Simulation summary

formula	symmetry	case	method	remark	result	measured
PtTe5	P2/m	+3.38% shear strain between [010] and [100]	GGA-PBEsol	-	computed energy gap 0.00 eV	-
Ag2CdS3SeSn	Cm	-	PET-MAD-S 1.6 (machine-learned potential)	-	average volume per atom 25.3 Å³ per atom	-
FeCo	Amm2	-	HSE06	doubtful: it relaxed to a cell whose proportions differ from the given one's by over 8%	density of electronic states g(E) within roughly 0.2 eV on either side of the Fermi level 0.274 states/eV per atom; spin polarization ratio near the Fermi energy -21.88 %; max. atomic spin moment ms 3.257 μ_B	FeCo (Pm-3m): ordered moment = 2.9 μB (for Fe)
AgO2Sb	C2/c	-	GGA-PBEsol	-	lowest ω_opt(Γ) (< 0 if imaginary) 36.42 1/cm	-